C24H16N8O12 (P-1) by r2SCAN+rVV10 -> electron effective mass for density of states calculations 6.7 m_e, effective density of states in the conduction band at 300 K 4.3e+20 cm^-3, energy separation between the two lowest conduction bands 0.03 eV, hole DOS mass mdh 18 m_e, 300 K effective density of valence-band states NV 1.9e+21 cm^-3, energy offset between the first and second valence bands 0.63 eV
RuPbF7 (P-1) by r2SCAN+rVV10 -> separation of the two highest valence bands in the VBM spin channel 0.00 eV
NpHgS2 (P-3m1) by HSE06 -> computed smallest direct gap 1.31 eV
Tb4N2Se3 (C2/m) by r2SCAN -> CBM effective mass 0.88 m_e
VSc3C3 (Cmcm) by r2SCAN -> volume 13.8 Å³ per atom
Cu2La2Ba4O9 (P-4n2) by HSE06 -> computed smallest direct gap 3.55 eV
BiPd6Sc12 (Im-3) by r2SCAN -> volume 21.4 Å³ per atom
RuCoMg2Ge2 (Ibam) by r2SCAN -> electron occupation of the 4p subshell per germanium atom 3.4, barycentre of the filled part of the Ge 4p band referenced to the Fermi energy -3.52 eV
KGaSn2F8 (P-1) by r2SCAN -> energy above hull (E_hull) 20 meV per atom, cohesion energy 4.13 eV atom⁻¹, crystal density 4.02 g/cm^3, E_form (SOC) -2.691 eV atom⁻¹
CrCa5N5 (C2/m) by r2SCAN -> enthalpy of formation -1.08 eV atom⁻¹
Zn5Ag2Ir (I4/mmm), Mössbauer signal from 193Ir nuclei by r2SCAN -> Ir isomer shift relative to Ir metal -0.56 mm/s
Ga6PtNi (C2/m) by r2SCAN -> nearest-neighbour Ni–Ga distance 2.38 Å, nearest-neighbour Pt–Ga distance 2.51 Å
NpPb2RbBr8 (P2/m) by r2SCAN+rVV10 -> energy above hull (E_hull) 88 meV per atom, cohesion energy 3.43 eV atom⁻¹, crystal density 5.07 g/cm^3, E_form (SOC) -1.377 eV atom⁻¹
Pt6NiHf (P4/mmm) by r2SCAN -> ρ × λ (worst axis) 12.7 ×10⁻¹⁶ Ω m²
YSc7 (Immm) by r2SCAN -> electron occupation of the 4d subshell per yttrium atom 2.3, barycentre of the filled part of the Y 4d band referenced to the Fermi energy -0.97 eV, electron occupation of the 3d subshell per scandium atom 1.8, barycentre of the filled part of the Sc 3d band referenced to the Fermi energy -0.86 eV
Ba4YSn3O12 (Im-3m) by r2SCAN -> nearest-neighbour Sn–O distance 2.00 Å, nearest-neighbour Y–O distance 2.20 Å, nearest-neighbour Ba–O distance 2.97 Å
Zn2CuLa3 (Cmmm) by r2SCAN -> unscreened intraband plasma energy 3.83 eV, minimum unscreened ħω_p over polarizations 3.74 eV, lowest plasmon frequency 11.69 eV, localized surface plasmon resonance quality factor −ε1/ε2 at 633 nm 0.16, solar absorptance of an opaque sample 38 %, visible light transmission (VLT) through a 10 nm film 23 %
SnTaRu2 (I4/mmm) by r2SCAN -> enthalpy of formation -0.32 eV atom⁻¹
Co2Bi11O20 (P1) by HSE06 -> computed E_gap 2.23 eV
InPt2Eu2 (C2/c) by r2SCAN -> total DOS at the Fermi energy calculated with SOC 1.02 per eV per atom
HgC12N6H8Cl2 (P-1) by r2SCAN+rVV10 -> compression modulus 14 GPa
PZT 75/25 (Pm) by r2SCAN -> electron occupation of the 3d subshell per titanium atom 2.0, occupied Ti 3d band centre relative to the VBM -3.09 eV, electron occupation of the 2p subshell per oxygen atom 4.9, occupied O 2p band centre relative to the VBM -2.22 eV
Sc2SeS2 (Immm) by r2SCAN -> shear modulus of elasticity 37.9 GPa, elastic modulus 94.1 GPa, Poisson ratio 0.24, crystal density 3.39 g/cm^3, bulk modulus of elasticity 58.0 GPa, universal elastic anisotropy (AU) 0.82
AlAu2Te3 (Cc) by HSE06 -> computed E_gap 0.00 eV
Mn2As3 (C2/m) by r2SCAN -> volume 18.4 Å³ per atom
InVBF6 (P1) by r2SCAN+U+rVV10 -> electric field gradient (EFG) Vzz at indium nuclei -16.3 ×10²¹ V/m², EFG asymmetry parameter η at the In site 0.83, magnitude of CQ(In) 304 MHz, highest pure quadrupole resonance frequency of indium 47.8 MHz, electric field gradient (EFG) Vzz at vanadium nuclei 3.83 ×10²¹ V/m², EFG asymmetry parameter η at the V site 0.39
Nb3W5 (Im-3m) by r2SCAN -> computed Eg (with SOC) 0.00 eV
C11H18Cl3N2NbO2 (P-1) by r2SCAN+rVV10 -> electron occupation of the 2p subshell per carbon atom 2.9, occupied C 2p band centre relative to the VBM -5.90 eV, electron occupation of the 2p subshell per oxygen atom 4.2, occupied O 2p band centre relative to the VBM -6.03 eV, electron occupation of the 3p subshell per chlorine atom 5.5, occupied Cl 3p band centre relative to the VBM -3.26 eV
Zn2Al3CrO8 (R-3m) by r2SCAN+U -> electron effective mass for density of states calculations 1.5 m_e, effective density of states in the conduction band at 300 K 4.7e+19 cm^-3, splitting between the lowest CB and the next like-spin CB 0.06 eV, effective hole mass 8.8 m_e, hole DOS mass mdh 9.7 m_e, 300 K effective density of valence-band states NV 7.6e+20 cm^-3
Fe3YGe2 (C2/m) by r2SCAN -> net magnetization 1.25 Bohr magnetons per atom
Al3PdBa2 (P6_3/mmc) by r2SCAN -> mean interband ε″ (800–2500 nm) 24
Sc3Zr3NiTe2 (P-62m) by r2SCAN -> electric field gradient (EFG) Vzz at tellurium nuclei -8.49 ×10²¹ V/m², EFG asymmetry parameter η at the Te site 0.00